Computed values

crystal, symmetry, theory, result
Al₆Zn, "Cmcm, no. 63", r²SCAN, interband ε2 (0.5 eV) 318; interband ε2 (0.75 eV) 193; interband ε2 (1 eV) 116; interband ε2 (1.25 eV) 69; interband ε2 (1.5 eV) 48; interband ε2 (2 eV) 21
ScCsSe₄, "P4/nbm, no. 125", r2SCAN+rVV10, electron mass (in the ab plane) 0.46 m_e; electron mass (along c) 4.2 m_e
AgZn7Al4, P-3m1, r²SCAN, width of hyperbolic range 0.00 eV; mean interband ε2 from 800 to 2500 nm 95
Bi₃LaS₆, "P2₁/m, no. 11", r2SCAN+rVV10 shifted to the HSE06 gap, refractive index at long wavelengths 3.09; electronic permittivity 9.53; refractive index at 589 nm 3.54; birefringence at long wavelengths 0.063; birefringence at 589 nm 0.112; onset of direct absorption at 1 per μm 2.20 eV